Calculations on Ca8Cr3RhV4O24 (P-1, no. 2) with r²SCAN+U (remark: the magnetic order is undecided) yield a magnetic moment per atom of 0.07 μ_B/atom. With r²SCAN, we obtain for orthorhombic lanthanum yttrium oxide a ΔE_f of -3.76 eV per atom. Calculations on ScSbO4 (P2/c, no. 13) with r²SCAN yield a D_calc of 5.47 g/cm³, a decomposition energy ΔE_d (compound minus competing phases) of -88 meV atom⁻¹ and a cohesive energy E_c of 5.52 eV per atom. With Boltzmann equation in r²SCAN, with La's mass set to 157.2, we obtain for A-type lanthanum oxide (temperature: 300, mass of: La, mass: 157.2) an average lattice thermal conductivity at 300 K (BTE, r2SCAN) with the atomic mass of one element changed of 4.02 W/m-K, a phonon thermal conductivity κ_ph in the highest-κ direction at 300 K, from the Boltzmann equation with r2SCAN and a modified mass for one element of 4.06 W/m-K, a lowest directional κ_L at 300 K (r2SCAN, phonon BTE, mass of one element altered) of 3.94 W/m-K, a κ_L,max/κ_L,min at 300 K (r²SCAN, BTE, mass of one element modified) of 1.03, a direction-averaged κ_L at 300 K without isotope scattering (r2SCAN phonon BTE, modified atomic mass for one element) of 4.02 W/m-K and a r²SCAN BTE mode-averaged phonon linewidth normalized by frequency at 300 K with mass substitution on one element of 3.80 %. Calculations on Ti2ReB2 (P4/mbm, no. 127) with r²SCAN yield a ΔE_f of -0.90 eV per atom. With r²SCAN+rVV10, we obtain for the (11-20) surface of boron monoselenide (BSe) (R3m, no. 160) a γ_surf of 1.22 J/m^2. With HSE06+D3, we obtain for tin disulfide (SnS2) (I-42d, no. 122) a magnetic moment per atom of 0.00 μ_B/atom. Calculations on CuBe18BSe16S4 (P-42m) with HSE06 yield a V/N of 16.4 Å³/atom. With r²SCAN, we obtain for MgCoGa2 (I4/mmm, no. 139) a ΔE_f of 0.01 eV per atom. Calculations on TiGe2O6 (P-31m, no. 162) (temperature: 300) with Boltzmann equation in PET-MAD, on a structure that the potential relaxed and DFT didn't yield a proportion of lattice thermal conductivity due to interband phonon tunnelling at 300 K (Boltzmann transport, machine-learned interatomic potential) of 5.08 %, a 4-phonon scattering normalised by total scattering for heat-transporting modes at 300 K (phonon Boltzmann equation, MLFF) of 3.5 %, a Λ_50 at 300 K (phonon BTE, MLIP) of 21.6 nm, an a-axis lattice thermal conductivity at 300 K (BTE, machine-learned potential) of 11.87 W/m-K, a κ_ph,b (300 K, MLIP + BTE) of 11.87 W/m-K and a κ_L along c at 300 K (MLIP-BTE) of 11.39 W/m-K. With r²SCAN, we obtain for Y4ZnS3 (Pm-3m, no. 221) (spin-orbit: if heavy) a lowest principal value of ρ_e-ph at 300 K from r2SCAN with any correction for spin-orbit interaction of 51.98 μΩ·cm, a resistivity anisotropy ρ_max/ρ_min (r2SCAN, with any spin-orbit correction) of 1.00, a phonon contribution to the resistivity at 77 K from Ziman's formula with the r2SCAN functional and any spin-orbit coupling (SOC) correction of 7.07 μΩ·cm, a temperature coefficient of the phonon-limited resistivity at 300 K (r2SCAN, with any spin-orbit correction) of 0.372 % per K, a τ_Drude (300 K, r2SCAN, SOC-corrected where applicable) of 13.1 fs and a r2SCAN plasma frequency of 2.68 eV. With r²SCAN, we obtain for KTaSi2O7 (P4bm) a V/N of 14.0 Å³/atom.